Calculated properties

| formula | space group | case | theory | remark | result | measured |
|---|---|---|---|---|---|---|
| Sn2MoTaS8 | Pmm2 | +0.5% biaxial strain in the (010) plane | r2SCAN+D3(BJ) | - | electronic DOS in a window of about ±0.4 eV centered on the Fermi energy 0.327 states/eV per atom; strain-induced change in total energy 0.555 meV/atom; ⟨σ∥⟩ (tension positive) 0.874 GPa | - |
| MoB2 | P6_3/mmc | - | DFT (PBEsol) | - | electronic DOS in a window of about ±0.4 eV centered on the Fermi energy 0.282 states/eV per atom; arithmetic mean of the Voigt and Reuss shear moduli 232.6 GPa; E_Hill 559.8 GPa; C11 593.6 GPa; C12 143.7 GPa; C13 166.5 GPa | MoB2 (phase not stated): Young's modulus = 569 GPa |
| WHfO4 | Pc | +2.4% shear strain between [001] and [010] | DFT (PBE) | - | electronic DOS in a window of about ±0.4 eV centered on the Fermi energy 0.336 states/eV per atom | - |
| Zr3C2N | P6322 | - | DFT (PBEsol) | - | electronic DOS in a window of about ±0.4 eV centered on the Fermi energy 0.313 states/eV per atom | - |
| Zr4Cr3N7 | C2/m | -3% uniaxial strain along [100] | DFT-LDA | - | electronic DOS in a window of about ±0.4 eV centered on the Fermi energy 0.333 states/eV per atom; degree of spin polarisation around EF 0.64 %; highest spin moment of any atom 2.721 μB | - |
| VWHf2O8 | C2/m | -3% biaxial strain in the (001) plane | DFT (PBE) | - | electronic DOS in a window of about ±0.4 eV centered on the Fermi energy 0.420 states/eV per atom; degree of spin polarisation around EF 63.18 %; highest spin moment of any atom 2.038 μB; strain-induced change in total energy 18.45 meV/atom; ⟨σ∥⟩ (tension positive) -7.995 GPa | - |
| AlO | F-43m | - | DFT-LDA | - | electronic DOS in a window of about ±0.4 eV centered on the Fermi energy 0.376 states/eV per atom | - |
| Ir5B4 | P6_3/mmc | +1% biaxial strain in the (0001) plane | DFT (PBEsol) | - | electronic DOS in a window of about ±0.4 eV centered on the Fermi energy 0.401 states/eV per atom; strain-induced change in total energy 2.112 meV/atom; ⟨σ∥⟩ (tension positive) 2.934 GPa | - |
| Ru2NbSr3O9 | Cmmm | -1% biaxial strain in the (001) plane | DFT (PBE) | - | electronic DOS in a window of about ±0.4 eV centered on the Fermi energy 0.353 states/eV per atom; degree of spin polarisation around EF -42.20 %; highest spin moment of any atom 1.075 μB; strain-induced change in total energy 3.347 meV/atom; ⟨σ∥⟩ (tension positive) -3.819 GPa | - |
| B2AlP3 | P3m1 | - | DFT (PBEsol) | doubtful | electronic DOS in a window of about ±0.4 eV centered on the Fermi energy 0.090 states/eV per atom | - |
| Zr5Hf2N7 | R-3m | - | DFT (PBE) | - | electronic DOS in a window of about ±0.4 eV centered on the Fermi energy 0.329 states/eV per atom | - |
| YMg4Ca | P-6m2 | - | WC | - | electronic DOS in a window of about ±0.4 eV centered on the Fermi energy 0.828 states/eV per atom | - |
| TaTe2 | P6_3mc | - | PBE+D3(BJ) | - | electronic DOS in a window of about ±0.4 eV centered on the Fermi energy 0.688 states/eV per atom | - |
| CsFe2SiAs | I4mm | spins alternating (100) planes | DFT (PBEsol) | - | electronic DOS in a window of about ±0.4 eV centered on the Fermi energy 0.895 states/eV per atom; highest spin moment of any atom 1.314 μB; relative energy vs. the run started from ferromagnetic order 41.43 meV per Fe atom | - |
| Sr5Si3 | I4/mcm | - | DFT (PBEsol) | doubtful | electronic DOS in a window of about ±0.4 eV centered on the Fermi energy 0.486 states/eV per atom | - |
| Ti2NbHfO8 | Pmmm | at 8 GPa | r2SCAN meta-GGA | - | electronic DOS in a window of about ±0.4 eV centered on the Fermi energy 0.363 states/eV per atom | - |